DFT results

At the GGA-PBEsol level, the band of the Mo-Cl stretch of Cl bonded to Mo (one mode per cell) at the reacting site after the step O-MoCl4* + H2O + H2O → O-MoCl3(OH)* + HCl + H2O (earlier: MoCl5 binds at O-H and loses Cl as HCl) on α-cristobalite SiO2(101) with 4.9 single silanols per nm² (1.6 nm² cell) (remark: such values missed their lab check in r2SCAN+rVV10; the product may have lower forms; less sure, as it couples to atoms that were held) shows a harm. freq. of 414 1/cm.

According to HSE06 at r2SCAN's lattice, the carbon interstitial complexed with the carbon interstitial in silicon (Si) (charge -1, C2h symmetry, local vibrational mode: the 3rd highest of 5) has a vibrational wavenumber in the harmonic approximation using a cell with 64 sites and a single k point of 782 1/cm.